DFT results

Calculations on orthorhombic CoCuPd$_{8}$ (Cmmm, #65) (3 GPa) with GGA-PBEsol yield a lowest optical phonon at the zone centre (negative if imaginary) of 91.37 cm⁻¹.
With HISS, we obtain for NbPtAl2 (P4/mmm) a lowest optical phonon at the zone centre (negative if imaginary) of 100.0 cm⁻¹.
With r²SCAN, we obtain for orthorhombic YInS$_{3}$ (Pnma, #62) a lowest optical phonon at the zone centre (negative if imaginary) of -42.67 cm⁻¹, a mean electronic relative permittivity of 7.232 and a long-wavelength refractive index (mean over directions) of 2.689.
Calculations on rhombohedral PbSnSSe (R$\bar{3}$m, #166) (-1% (0001) biaxial strain) with GGA-PBEsol yield a lowest optical phonon at the zone centre (negative if imaginary) of 40.82 cm⁻¹.
With LDA, we obtain for rhombohedral InGa$_{2}$Te$_{2}$ (R3m, #160) a lowest optical phonon at the zone centre (negative if imaginary) of 66.66 cm⁻¹.
With GGA-PBEsol, we obtain for tetragonal Ga$_{2}$Se$_{2}$Te (I4$_{1}$md, #109) (under uniaxial strain of -0.5% in the [001] direction) a lowest optical phonon at the zone centre (negative if imaginary) of 38.85 cm⁻¹, a mean electronic relative permittivity of 7.380, a long-wavelength refractive index (mean over directions) of 2.717 and a birefringence (extraordinary less ordinary index) of -0.119.
With SevenNet-l3i5 (machine-learned potential), we obtain for tetragonal BaAgZnAs$_{2}$ (I$\bar{4}$m2, #119) a lowest optical phonon at the zone centre (negative if imaginary) of 42.26 cm⁻¹.
With GGA-PBEsol, we obtain for tetragonal Sr$_{2}$IrH$_{5}$ (I4mm, #107) (under uniaxial strain of +1.2% in the [001] direction) a lowest optical phonon at the zone centre (negative if imaginary) of 112.2 cm⁻¹.
With HSE06, we obtain for hexagonal RuWP$_{2}$ (P6$_{3}$/mmc, #194) a lowest optical phonon at the zone centre (negative if imaginary) of 96.92 cm⁻¹.
Calculations on tetragonal CuHg$_{2}$GaS$_{4}$ (I$\bar{4}$, #82) with r²SCAN yield a lowest optical phonon at the zone centre (negative if imaginary) of 35.51 cm⁻¹, a mean lattice thermal conductivity at 300 K of 1.149 W/(m K), a lattice thermal conductivity across the c axis at 300 K of 1.185 W/(m K), a lattice thermal conductivity along the c axis at 300 K of 1.075 W/(m K) and a mean lattice thermal conductivity at 300 K with a single isotope of each element of 1.152 W/(m K).
With GGA-PBEsol, we obtain for AlCu (P6/mmm) (-2.4% uniaxial strain along [1-100]) a lowest optical phonon at the zone centre (negative if imaginary) of 62.61 cm⁻¹.
Calculations on cubic K$_{2}$PdH$_{6}$ (Fm$\bar{3}$m, #225) with GGA-PBEsol yield a lowest optical phonon at the zone centre (negative if imaginary) of 116.0 cm⁻¹, a mean electronic relative permittivity of 2.951, a long-wavelength refractive index (mean over directions) of 1.718 and a birefringence (extraordinary less ordinary index) of 0.000.